Simulation summary

crystal, case, method, remark, energy change on reactive adsorption of the gas-phase molecule (negative if exothermic) [eV]
"ClF3 adsorbed on fluorinated bixbyite In2O3(111), with 3.4 bridging F per nm²", "coverage 0.56 per nm², reacted: split into FCl (on O) and 2 × F (on In), 2 Cl-F bonds opened", RPBE-D3//r²SCAN+rVV10, not checked against measurements; other products may be lower, -2.18
iPrOH adsorbed on bare GaN(10-10), "coverage 1.01 per nm², reacted: split into C3H7O (on Ga) and H (on N), 1 O-H bond opened", ωB97M-V//r²SCAN+rVV10, not checked against measurements; other products may be lower, -2.62
OH on the hydrogen-terminated diamond (111) surface (one H per top-layer C atom), "coverage 1.14 per nm², reacted: OH2 (with H from the surface, unbound)", ωB97M-V//r²SCAN+rVV10, not checked against measurements, -1.01
SiH2I2 on the fluorinated rutile TiO2(110) surface carrying 5.2 terminal and 5.2 bridging F atoms per nm², "coverage 0.87 per nm², reacted: split into SiHF2I (with F2 from the surface, unbound) and HI (unbound), 1 Si-H and 1 I-Si bonds opened and 1 I-H bond formed", rev-vdW-DF2//r²SCAN+rVV10, "not checked against measurements; electrons probably enter the slab's conduction band, so it's sensitive to the cell and method; depends on the slab's thickness; the surface is metastable, as it has a lower form; other products may be lower", -1.91